First-principles data

Si2GeP3, sheet / PBEsol / ΔE_mix vs. isostructural 2D GeP and 2D SiP: 3.751 meV/atom